Q: What does PBEsol give for AuCoS$_2$ (#166)?
A: The Hill-averaged shear modulus G$_H$ is 46.48 GPa, the Young's modulus (Voigt–Reuss–Hill average) is 124.2 GPa, the frequency of the highest optical mode at Γ in the computed cell is 440.3 cm^-1, the ν$_{VRH}$ is 0.336, the polycrystalline P-wave velocity is 4.806 km/s and the transverse elastic wave velocity in the polycrystal is 2.386 km/s.

Task: estimate the HSE06 result for half-Heusler ScPdBi (F-43m).
Answer: calculated band gap 0.35 eV

Experimentally, NS (monoclinic, P21/c) at ambient pressure has a density of 2.24 g/cm³ (291 K).
Q: What does HSE06+D3 give for NS (P21/c) (at 3 GPa)?
A: The calculated density is 2.531 g/cm^3, the mean nearest-neighbour (NN) spacing is 1.620 Å, the minimum first-shell distance around S is 1.620 Å, the longest S–neighbour distance in the first coordination sphere is 1.626 Å and the (V − V$_0$)/V$_0$ is -17.03 %.

Q: What does PET-OMat-S (machine-learned potential) give for MgCd$_2$ZnSTe$_3$ (#38) (remark: without LO-TO splitting)?
A: The ω$_{max}$(Γ) is 275 cm^-1.

Task: estimate the optB88-vdW result for CdSrICl3 (R3m).
Answer: elastic Debye temperature θ$_D$ 143.1 K

Q: What does DD-r2SCANH give for KCaScF$_6$ (#174)?
A: The calculated smallest valence-to-conduction band gap at the same k-point is 11.89 eV.

When BN (F-43m) is measured, a = 3.615 Å (zinc blende, high-pressure form) and the density is 3.48 g/cm³ (cubic, theoretical full density).
Task: estimate the r²SCAN result for BN (#216).
Answer: length of lattice vector a 3.613 Å, calculated density 3.494 g/cm^3, mean nearest-neighbour (NN) spacing 1.565 Å, minimum first-shell distance around B 1.565 Å and longest B–neighbour distance in the first coordination sphere 1.565 Å

Q: What does PBEsol give for GaAl2P2As (P3m1) (at 0.5 GPa)?
A: The minimum optical phonon frequency ω$_{min}$ at the Γ point (imaginary modes negative) is 65.92 cm^-1, the average κ$_L$ at 300 K is 38.64 W/mK, the phonon thermal conductivity perpendicular to the c-axis at 300 K is 42.95 W/mK, the lattice thermal conductivity κ$_L$ along c at 300 K is 30.02 W/mK and the mean κ$_{lat}$ of the monoisotopic crystal at T = 300 K is 39.18 W/mK.

Q: What does HSE06 give for Sc2InN3 (P-3m1) (-1.2% biaxial strain in the (0001) plane)?
A: The calculated band gap is 2.02 eV.

Q: What does HSE03 give for Rb2YScS4 (P-3m1) (on the lattice of Cs2YScS4)?
A: The calculated band gap is 2.82 eV.

Q: What does PET-OMat-S (machine-learned potential) give for CoNiAgCu (Pmm2)?
A: The minimum optical phonon frequency ω$_{min}$ at the Γ point (imaginary modes negative) is 92.89 cm^-1.

Task: estimate the MACE-MPA-0 (machine-learned potential) result for ordered Si$_{0.25}$Ge$_{0.75}$O$_2$ (#81).
Answer: volume per atom 16.7 Å3/atom

Task: estimate the HSE06 result for ordered Ga$_{0.4}$Al$_{0.6}$As (#8).
Answer: calculated band gap 2.08 eV

Task: estimate the r²SCAN result for Fe$_2$Mn$_2$Al (#166) (remark: without LO-TO splitting).
Answer: ω$_{max}$(Γ) 354 cm^-1

Task: estimate the r²SCAN result for BaPtZn (P63/mmc).
Answer: length of lattice vector a 4.434 Å, cell parameter along the c axis 9.187 Å, calculated density 8.446 g/cm^3, mean nearest-neighbour (NN) spacing 2.853 Å, minimum first-shell distance around Pt 2.560 Å and longest Pt–neighbour distance in the first coordination sphere 2.560 Å

Task: estimate the OFR2 result for TaAl$_2$W$_3$ (#123).
Answer: DOS within ~0.2 eV of E$_F$ 0.689 states/eV per atom

Q: What does r²SCAN give for Ir$_2$CoNiCu$_2$Al$_6$ (#107)?
A: The DOS within ~0.4 eV of E$_F$ is 0.277 states/eV per atom, the frequency of the highest optical mode at Γ in the computed cell is 411.8 cm^-1 and the mixing energy relative to IrCoCuAl$_3$ and IrNiCuAl$_3$ in the P4mm structure is 11.56 meV per atom.

Q: What does MACE-MPA-0 (machine-learned potential) give for Mg$_2$Cu$_3$Si (#166) (remark: without LO-TO splitting)?
A: The ω$_{max}$(Γ) is 375 cm^-1.

Q: What does PBEsol give for Mg$_2$HgZnSeTe$_3$ (#8)?
A: The formation energy is -0.57 eV atom⁻¹.

Q: What does r²SCAN give for MnInCd (#47)?
A: The volume per atom is 22.5 Å3/atom.

Task: estimate the r²SCAN result for Zn4SSe2Te (Pmm2).
Answer: volume per atom 23.3 Å3/atom

Q: What does r2SCAN+rVV10 give for Ga$_4$Te$_2$SeS (#160)?
A: The electron effective mass is 0.18 m₀.

Task: estimate the mBEEF result for LaAuO (#129).
Answer: directionally averaged hole effective mass (harmonic mean) 0.689 m₀

Q: What does PBEsol give for MgMoRuIr (#216)?
A: The volume per atom is 14.5 Å3/atom.